DFT results

Within vdW-DF-cx, wurtzite MgSe (P63mc) is found to have an atomic volume of 26.4 Å³/atom. Within WC, rhombohedral CdHgSeTe (#160) (remark: doubtful: it includes the strain energy of another functional's geometry) is found to have a formation enthalpy of -0.29 eV/atom.